| Crystal | Symmetry | Case | Functional | Remark | Result |
|---|---|---|---|---|---|
| NbO₄V | P-42₁m, No. 113 | - | DFT-PBEsol | - | density of states within about 0.4 eV of the Fermi level 0.380 states/eV per atom; spin polarisation near the Fermi level 77.44 %; largest spin moment on one atom 1.613 μB |
| Hf₃NbV₈ | Cm, No. 8 | neutral point defect Hᵢ, 36-atom supercell | BEEF-vdW | doubtful: the cells may differ in a second way, such as a distortion that only some of them made, so their differences needn't come from the stated change | density of states within about 0.4 eV of the Fermi level 1.545 states/eV per atom |
| As₃GeHf₂ | P-4m2, No. 115 | neutral point defect V_Hf, 24-atom supercell | DFT-r2SCAN | doubtful: the average over energy may be far from the value at the Fermi level itself, and can even change the other way | density of states within about 0.4 eV of the Fermi level 0.347 states/eV per atom |
| MoVS3Se | P3m1 | - | HSE06+D3(BJ) | - | density of states within about 0.4 eV of the Fermi level 0.068 states/eV per atom; spin polarisation near the Fermi level -26.95 %; largest spin moment on one atom 1.039 μB |
| Ca₃LaSr₂Te₆ | C2/m, No. 12 | neutral point defect V_Te (next to 3 Ca and 3 Sr), 36-atom supercell | DFT-PBEsol | - | density of states within about 0.4 eV of the Fermi level 0.335 states/eV per atom |
| Pt₂SSe₇Ti₂ | P3m1, No. 156 | point defect Te_Se (site 6 of 7), sublattice concentration 1/21 | HSE12 | - | density of states within about 0.4 eV of the Fermi level 0.098 states/eV per atom |
| Ag₃In | P6₃/mmc, No. 194 | point defect Sn_In, sublattice concentration 1/6 | r²SCAN+SOC | - | density of states within about 0.4 eV of the Fermi level 0.300 states/eV per atom |
| CoCu₂Zr | I4/mmm, No. 139 | neutral point defect Co_Cu, 36-atom supercell | DFT-PBEsol | - | density of states within about 0.4 eV of the Fermi level 0.381 states/eV per atom |
| Hf4C2SbTe | P-6m2 | B substituting for C, 1 in 8 | r²SCAN+SOC | - | density of states within about 0.4 eV of the Fermi level 0.340 states/eV per atom |
| Al₂Co₂IrMn₂Pt | P-4m2, No. 115 | point defect Ru_Ir, sublattice concentration 1/4 | DFT-r2SCAN | - | density of states within about 0.4 eV of the Fermi level 0.428 states/eV per atom; spin polarisation near the Fermi level 45.12 %; net spin moment of the cell 35.63 μB; largest spin moment on one atom 3.419 μB |
| GaPt₂Si | P2₁/m, No. 11 | neutral point defect V_Si, 32-atom supercell | HSE12s | - | density of states within about 0.4 eV of the Fermi level 0.241 states/eV per atom |
| CoNiRuV | Pmmm, No. 47 | neutral point defect v_Ni, 32-atom supercell | DFT-r2SCAN | doubtful | density of states within about 0.4 eV of the Fermi level 0.662 states/eV per atom; spin polarisation near the Fermi level -32.64 %; net spin moment of the cell 11.57 μB; largest spin moment on one atom 1.700 μB |